Relaxed structures from a DFT study of Cr on Si's site at the C core of the 90° Shockley partial in SiC (F-43m)

They can include metastable forms and reference structures, such as a clean host or a free molecule. Learned potentials proposed many of the starting structures, and made any amorphous part.

The defect in the dipole's cell (C288CrSi287, net moment 2 μB), relaxed in r2SCAN:
576
Lattice="15.0888 -15.1411 0.0158 16.9147 15.1411 -0.0209 0 0 12.3218" pbc="T T T"
Si 17.459 -12.291 0.013
C 12.054 -10.414 0.01
C 17.397 -10.406 0.011
Si 13.837 -9.778 0.009
C 8.439 -7.88 0.018
C 13.82 -7.883 0.01
C 19.145 -7.869 0.006
Si 15.604 -7.251 0.015
Si 10.235 -7.239 0.006
C 15.645 -5.36 0.008
C 20.931 -5.381 0.006
Si 22.703 -4.786 0.023
Si 6.6 -4.694 0.011
Si 12.088 -4.713 0.003
Si 17.434 -4.733 0.003
C 22.755 -2.901 0.024
C 27.846 -2.918 0.008
C 6.524 -2.803 0.006
C 12.194 -2.821 0.001
C 17.539 -2.844 0.001
Si 2.874 -2.197 0.011
Si 14.032 -2.192 0.005
C 2.615 -0.31 0.032
C 14.293 -0.31 0.004
Si 0.81 0.319 0.004
Si 6.05 0.361 0.017
C 16.278 2.213 -0.002
C 27.267 2.158 0.005
Si 18.08 2.843 -0.005
Si 29.043 2.83 -0.007
Si 12.824 2.899 0
C 18.153 4.734 0.001
C 23.548 4.683 0.029
C 12.867 4.765 0.005
Si 25.35 5.332 0.005
Si 14.629 5.378 0.003
Si 19.949 5.355 0.005
C 9.341 7.241 -0.003
C 14.636 7.255 0.006
C 19.966 7.253 0.002
Si 11.105 7.851 0.019
Si 16.4 7.888 0
Si 21.755 7.888 0.007
C 11.082 9.714 0.047
C 16.363 9.774 -0.004
C 21.73 9.79 -0.004
Si 12.828 10.354 0.006
Si 18.127 10.409 -0.007
C 18.03 12.297 -0.015
Si 14.471 12.907 -0.017
Si 10.914 0.501 0.137
Si 23.544 2.757 0.065
Si 24.525 -2.324 0.171
C 25.057 -0.5 0.607
Si 8.813 0.505 1.165
C 26.591 -0.494 1.316
C 9.409 -2.731 1.448
C 13.052 -12.935 1.546
C 14.738 -10.406 1.548
C 20.032 -10.368 1.531
Si 16.507 -9.772 1.548
C 11.128 -7.885 1.548
C 21.779 -7.883 1.539
Si 12.927 -7.253 1.549
Si 18.263 -7.251 1.544
C 12.966 -5.351 1.548
C 18.293 -5.369 1.543
C 7.548 -5.296 1.548
Si 20.068 -4.754 1.545
Si 9.366 -4.659 1.508
Si 14.771 -4.726 1.548
C 20.151 -2.869 1.54
C 14.879 -2.833 1.548
Si 16.697 -2.203 1.539
Si 11.337 -2.149 1.527
C 22.172 -0.382 1.489
C 16.936 -0.317 1.526
Si 18.762 0.311 1.498
Si 30.173 0.311 1.511
C 3.261 2.226 1.534
C 13.647 2.222 1.541
C 18.96 2.2 1.528
C 8.449 2.319 1.465
Si 20.795 2.805 1.533
Si 4.983 2.903 1.516
Si 10.2 2.947 1.524
Si 15.425 2.851 1.541
C 15.495 4.737 1.542
C 20.846 4.71 1.543
C 26.243 4.667 1.539
C 10.22 4.795 1.538
Si 6.698 5.401 1.507
Si 11.989 5.381 1.544
Si 17.274 5.368 1.541
C 17.29 7.259 1.541
C 22.665 7.253 1.55
Si 13.748 7.873 1.547
Si 19.07 7.891 1.54
C 13.714 9.749 1.549
C 19.04 9.787 1.536
Si 15.463 10.395 1.536
Si 20.82 10.431 1.535
C 15.371 12.28 1.524
Si 17.109 12.929 1.524
C 16.887 14.82 1.519
Si 14.814 -12.296 1.55
Si 11.131 -9.803 1.552
C 16.492 -7.884 1.551
Si 23.549 -7.294 1.551
Si 7.542 -7.23 1.56
C 23.544 -5.446 1.559
Si 25.293 -4.839 1.625
C 3.824 -2.814 1.555
Si 21.926 -2.272 1.554
Si 26.966 -2.33 1.555
Si 5.609 -2.144 1.568
C 5.336 -0.258 1.613
C 11.756 -0.298 1.589
Si 3.481 0.341 1.564
Si 13.499 0.331 1.559
Si 26.269 2.728 1.552
Si 22.653 5.329 1.568
C 11.99 7.243 1.556
C 25.264 -2.995 1.715
C 24.384 2.108 1.657
Si 23.921 0.232 1.869
C 9.092 -0.276 2.893
Si 8.6 -2.102 3.021
C 29.278 -0.336 3.011
Si 21.341 0.269 3.019
Si 27.402 0.265 2.964
Si 7.578 2.947 3.014
C 7.581 4.801 3.042
C 15.715 -12.927 3.089
Si 17.465 -12.288 3.092
C 12.05 -10.421 3.089
C 17.396 -10.403 3.087
Si 13.834 -9.782 3.087
Si 19.151 -9.761 3.081
C 8.44 -7.883 3.096
C 13.822 -7.886 3.086
C 19.133 -7.889 3.082
Si 15.607 -7.255 3.085
Si 20.897 -7.274 3.08
Si 10.234 -7.229 3.084
C 15.645 -5.364 3.084
C 20.905 -5.417 3.085
C 10.256 -5.301 3.071
Si 22.671 -4.846 3.092
Si 12.08 -4.702 3.087
Si 17.432 -4.735 3.083
Si 6.651 -4.636 3.093
C 22.677 -3.02 3.089
C 27.849 -2.903 3.102
C 12.164 -2.803 3.096
C 17.536 -2.847 3.08
C 6.645 -2.669 3.092
Si 2.866 -2.199 3.089
Si 14.024 -2.188 3.09
Si 19.327 -2.223 3.077
C 2.623 -0.309 3.087
C 14.296 -0.305 3.111
C 19.547 -0.335 3.056
Si 0.822 0.322 3.07
Si 10.864 0.348 3.091
Si 16.104 0.325 3.086
C 11.014 2.238 3.059
C 16.285 2.213 3.078
C 21.658 2.157 3.096
C 27.243 2.164 3.065
C 5.823 2.351 3.068
Si 18.086 2.841 3.073
Si 29.033 2.819 3.06
Si 12.789 2.856 3.076
C 12.846 4.736 3.083
C 18.159 4.735 3.078
C 23.545 4.682 3.129
Si 25.351 5.329 3.087
Si 9.343 5.399 3.073
Si 14.618 5.363 3.082
Si 19.956 5.358 3.082
C 14.629 7.245 3.085
C 9.341 7.252 3.082
C 19.976 7.264 3.08
Si 11.109 7.847 3.102
Si 16.396 7.882 3.081
Si 21.77 7.906 3.085
C 11.092 9.699 3.129
C 16.36 9.769 3.077
C 21.761 9.829 3.075
Si 12.828 10.358 3.094
Si 18.124 10.406 3.074
C 18.025 12.294 3.064
Si 14.465 12.916 3.056
Si 6.014 0.5 3.216
Si 23.533 2.758 3.185
Si 24.358 -2.348 3.267
C 23.845 -0.514 3.732
Si 8.106 0.51 4.25
C 22.305 -0.502 4.404
C 26.734 -0.381 4.548
C 8.438 2.32 4.549
C 13.038 -12.939 4.622
Si 14.809 -12.301 4.628
C 14.735 -10.41 4.629
C 20.03 -10.364 4.63
Si 11.149 -9.78 4.629
Si 16.504 -9.775 4.626
C 11.138 -7.872 4.622
C 16.489 -7.887 4.62
C 21.781 -7.881 4.619
Si 18.26 -7.255 4.622
Si 23.549 -7.284 4.637
Si 7.541 -7.231 4.636
Si 12.933 -7.247 4.623
C 12.971 -5.351 4.621
C 18.288 -5.376 4.624
C 23.546 -5.429 4.644
C 7.548 -5.3 4.632
Si 20.062 -4.767 4.623
Si 9.363 -4.662 4.622
Si 14.775 -4.726 4.622
C 20.137 -2.893 4.621
C 3.806 -2.832 4.623
C 14.885 -2.838 4.623
C 9.401 -2.733 4.619
Si 21.908 -2.329 4.611
Si 26.96 -2.273 4.632
Si 16.699 -2.203 4.621
Si 5.574 -2.145 4.628
C 16.94 -0.318 4.621
Si 3.418 0.333 4.646
Si 13.436 0.343 4.646
Si 18.743 0.315 4.603
Si 30.153 0.309 4.57
C 3.255 2.226 4.621
C 13.635 2.224 4.62
C 18.949 2.205 4.617
Si 15.422 2.848 4.617
Si 20.775 2.82 4.621
Si 26.339 2.807 4.637
Si 4.978 2.908 4.62
Si 10.194 2.901 4.598
C 15.493 4.735 4.621
C 20.839 4.72 4.627
C 26.279 4.712 4.622
C 10.216 4.767 4.609
Si 22.646 5.341 4.649
Si 6.7 5.4 4.593
Si 11.984 5.37 4.626
Si 17.274 5.365 4.619
C 11.988 7.236 4.638
C 17.289 7.255 4.62
C 22.662 7.259 4.63
Si 13.748 7.867 4.627
Si 19.069 7.886 4.62
C 13.717 9.741 4.628
C 19.036 9.78 4.614
Si 15.462 10.396 4.616
Si 20.814 10.421 4.614
C 15.369 12.285 4.602
Si 17.11 12.931 4.602
C 16.888 14.823 4.584
Si 25.302 -4.827 4.684
C 25.279 -2.975 4.74
Si 11.294 -2.152 4.65
C 5.163 -0.283 4.682
C 11.575 -0.268 4.694
C 24.557 2.142 4.741
Si 24.989 0.259 4.954
C 7.825 -0.284 5.961
Si 21.514 0.26 6.048
C 10.27 -5.327 6.15
Si 8.319 -2.137 6.093
C 19.635 -0.337 6.103
C 29.361 -0.34 6.126
Si 27.567 0.263 6.081
C 21.69 2.158 6.138
C 5.874 2.256 6.144
Si 7.588 2.934 6.102
C 7.579 4.79 6.128
Si 9.345 5.387 6.148
C 18.03 12.297 6.146
Si 14.471 12.907 6.143
C 15.709 -12.93 6.17
Si 17.459 -12.291 6.17
C 12.054 -10.414 6.171
C 17.397 -10.405 6.164
Si 13.837 -9.778 6.17
Si 19.149 -9.744 6.162
C 8.439 -7.88 6.176
C 13.82 -7.883 6.164
C 19.145 -7.869 6.16
Si 15.604 -7.251 6.157
Si 20.912 -7.254 6.16
Si 10.235 -7.239 6.161
C 15.645 -5.36 6.163
C 20.931 -5.381 6.166
Si 22.703 -4.786 6.183
Si 6.6 -4.694 6.172
Si 12.088 -4.713 6.16
Si 17.433 -4.733 6.164
C 22.755 -2.901 6.184
C 27.846 -2.918 6.168
C 6.524 -2.803 6.167
C 12.194 -2.821 6.16
C 17.539 -2.844 6.162
Si 2.874 -2.197 6.172
Si 14.032 -2.192 6.16
Si 19.338 -2.22 6.153
C 2.615 -0.31 6.193
C 14.293 -0.31 6.163
Si 0.81 0.319 6.165
Si 16.093 0.325 6.152
Si 6.05 0.361 6.178
C 16.278 2.213 6.158
C 27.267 2.158 6.166
C 11.071 2.347 6.153
Si 18.08 2.843 6.155
Si 23.544 2.757 6.226
Si 29.043 2.829 6.155
Si 12.824 2.899 6.161
C 18.153 4.734 6.161
C 23.548 4.683 6.189
C 12.867 4.765 6.166
Si 25.35 5.332 6.165
Si 14.629 5.378 6.163
Si 19.949 5.355 6.165
C 9.341 7.241 6.158
C 14.636 7.255 6.167
C 19.966 7.253 6.163
Si 11.105 7.851 6.18
Si 16.4 7.888 6.161
Si 21.755 7.888 6.168
C 11.082 9.714 6.208
C 16.363 9.774 6.157
C 21.73 9.79 6.157
Si 12.828 10.354 6.166
Si 18.127 10.409 6.154
Si 24.525 -2.324 6.331
Si 10.914 0.501 6.299
C 25.057 -0.5 6.767
Si 8.813 0.505 7.326
C 26.591 -0.495 7.477
C 9.41 -2.731 7.609
C 8.448 2.319 7.626
C 13.051 -12.938 7.707
Si 14.814 -12.3 7.71
C 14.737 -10.411 7.708
C 20.031 -10.367 7.691
Si 11.129 -9.804 7.712
Si 16.507 -9.783 7.707
C 11.12 -7.886 7.703
C 16.519 -7.904 7.659
C 21.779 -7.882 7.698
Si 12.921 -7.252 7.701
Si 23.549 -7.294 7.711
Si 7.543 -7.23 7.72
Si 18.273 -7.246 7.704
C 12.964 -5.35 7.706
C 18.298 -5.365 7.703
C 23.544 -5.446 7.72
C 7.549 -5.296 7.708
Si 20.072 -4.751 7.705
Si 9.367 -4.66 7.669
Si 14.768 -4.723 7.699
C 20.153 -2.867 7.7
C 3.824 -2.814 7.716
C 14.877 -2.828 7.704
Si 21.927 -2.271 7.714
Si 26.966 -2.33 7.715
Si 11.338 -2.15 7.687
Si 16.698 -2.201 7.7
Si 5.609 -2.144 7.729
C 22.174 -0.381 7.65
C 11.757 -0.298 7.75
C 16.937 -0.315 7.687
Si 3.48 0.341 7.724
Si 13.5 0.33 7.719
Si 18.762 0.312 7.659
Si 30.173 0.31 7.672
C 3.261 2.226 7.694
C 13.647 2.221 7.702
C 18.961 2.201 7.689
Si 26.268 2.727 7.713
Si 20.795 2.805 7.694
Si 4.982 2.903 7.677
Si 10.2 2.947 7.685
Si 15.425 2.851 7.701
C 15.495 4.737 7.703
C 20.846 4.71 7.704
C 26.242 4.667 7.7
C 10.22 4.795 7.699
Si 22.653 5.329 7.728
Si 6.697 5.402 7.668
Si 11.989 5.381 7.705
Si 17.275 5.368 7.702
C 11.989 7.243 7.717
C 17.29 7.259 7.702
C 22.666 7.253 7.71
Si 13.748 7.872 7.708
Si 19.07 7.891 7.701
C 13.714 9.749 7.71
C 19.04 9.787 7.697
Si 15.463 10.394 7.697
Si 20.82 10.431 7.696
C 15.371 12.28 7.685
Si 17.109 12.929 7.684
C 16.887 14.82 7.679
Si 25.293 -4.839 7.786
C 5.336 -0.257 7.774
C 24.384 2.108 7.817
C 25.265 -2.995 7.876
Si 23.921 0.233 8.03
C 9.092 -0.276 9.054
Si 27.401 0.263 9.124
C 15.715 -12.929 9.25
C 12.044 -10.431 9.25
C 17.397 -10.407 9.248
Si 13.831 -9.795 9.248
Si 19.15 -9.761 9.242
C 13.761 -7.912 9.247
C 19.137 -7.888 9.243
Cr 15.602 -7.255 9.246
Si 20.9 -7.274 9.241
Si 10.234 -7.23 9.245
C 20.906 -5.416 9.246
C 10.256 -5.302 9.232
C 15.653 -5.302 9.245
Si 12.081 -4.703 9.248
Si 17.444 -4.725 9.244
C 17.543 -2.837 9.241
Si 2.866 -2.199 9.25
Si 19.332 -2.218 9.238
Si 8.601 -2.103 9.182
C 2.623 -0.308 9.248
C 19.55 -0.332 9.217
C 29.278 -0.338 9.172
Si 0.822 0.321 9.231
Si 16.105 0.325 9.247
Si 21.343 0.27 9.18
C 11.015 2.238 9.22
C 16.285 2.213 9.239
C 27.24 2.16 9.226
C 5.822 2.351 9.229
Si 18.087 2.841 9.234
Si 29.029 2.813 9.221
Si 7.578 2.947 9.175
Si 12.789 2.855 9.237
C 12.846 4.736 9.244
C 18.159 4.736 9.239
C 7.58 4.802 9.203
Si 25.351 5.329 9.247
Si 9.343 5.399 9.234
Si 14.618 5.363 9.243
Si 19.956 5.358 9.243
C 14.629 7.244 9.246
C 9.34 7.252 9.243
C 19.976 7.264 9.241
Si 16.396 7.882 9.242
Si 21.77 7.906 9.246
C 16.36 9.77 9.238
C 21.762 9.829 9.236
Si 18.124 10.406 9.235
C 18.025 12.295 9.225
Si 14.465 12.915 9.217
Si 17.466 -12.291 9.253
C 8.44 -7.883 9.257
Si 22.672 -4.846 9.253
Si 6.652 -4.637 9.254
C 22.678 -3.019 9.25
C 27.849 -2.904 9.263
C 12.165 -2.805 9.257
C 6.646 -2.669 9.253
Si 14.024 -2.189 9.251
C 14.297 -0.306 9.272
Si 10.864 0.347 9.252
C 21.659 2.158 9.257
Si 23.533 2.758 9.346
C 23.545 4.682 9.29
Si 11.108 7.847 9.263
C 11.092 9.699 9.29
Si 12.827 10.357 9.255
Si 24.359 -2.348 9.428
Si 6.013 0.501 9.376
C 23.846 -0.514 9.892
Si 8.106 0.51 10.411
C 22.306 -0.501 10.565
C 26.734 -0.382 10.71
Si 30.152 0.307 10.732
C 8.438 2.32 10.71
C 16.888 14.822 10.745
C 13.037 -12.941 10.783
Si 14.808 -12.305 10.79
C 14.734 -10.415 10.791
C 20.03 -10.364 10.791
Si 11.147 -9.782 10.791
Si 16.505 -9.786 10.79
C 11.13 -7.873 10.789
C 16.516 -7.908 10.834
C 21.781 -7.88 10.782
Si 18.269 -7.251 10.784
Si 23.549 -7.284 10.799
Si 7.542 -7.231 10.798
Si 12.926 -7.247 10.794
C 12.97 -5.35 10.785
C 18.293 -5.373 10.786
C 23.546 -5.429 10.806
C 7.549 -5.3 10.794
Si 20.065 -4.765 10.785
Si 25.302 -4.827 10.845
Si 9.364 -4.662 10.784
Si 14.772 -4.723 10.792
C 20.139 -2.891 10.782
C 3.807 -2.832 10.784
C 14.884 -2.832 10.789
C 9.402 -2.734 10.78
Si 21.91 -2.328 10.773
Si 26.961 -2.273 10.793
Si 11.295 -2.153 10.812
Si 16.7 -2.201 10.782
Si 5.574 -2.145 10.789
C 5.163 -0.283 10.843
C 16.94 -0.316 10.782
Si 3.418 0.333 10.807
Si 13.436 0.341 10.808
Si 18.743 0.316 10.764
C 3.254 2.226 10.783
C 13.636 2.223 10.782
C 18.949 2.206 10.778
Si 15.423 2.847 10.778
Si 20.775 2.82 10.782
Si 26.338 2.807 10.798
Si 4.978 2.909 10.781
Si 10.194 2.901 10.759
C 15.493 4.735 10.782
C 20.839 4.721 10.788
C 26.277 4.711 10.783
C 10.216 4.767 10.769
Si 22.647 5.341 10.81
Si 6.699 5.4 10.754
Si 11.984 5.37 10.787
Si 17.274 5.365 10.78
C 11.987 7.236 10.799
C 17.289 7.255 10.781
C 22.663 7.259 10.791
Si 13.748 7.867 10.788
Si 19.069 7.886 10.781
C 13.716 9.741 10.789
C 19.036 9.78 10.774
Si 15.462 10.395 10.777
Si 20.814 10.421 10.775
C 15.369 12.285 10.763
Si 17.11 12.93 10.763
C 25.279 -2.975 10.901
C 11.575 -0.268 10.855
C 24.557 2.142 10.903
Si 24.989 0.259 11.115
C 7.825 -0.284 12.121
Si 21.514 0.26 12.21
Si 27.567 0.263 12.243
C 15.709 -12.93 12.332
Si 19.149 -9.744 12.324
Si 20.912 -7.254 12.324
C 10.27 -5.326 12.313
Si 19.339 -2.22 12.314
Si 8.319 -2.137 12.254
C 19.635 -0.337 12.264
C 29.361 -0.34 12.288
Si 16.093 0.325 12.313
C 21.69 2.158 12.299
C 5.874 2.256 12.305
C 11.071 2.346 12.314
Si 7.588 2.934 12.262
C 7.579 4.79 12.288
Si 9.345 5.387 12.308
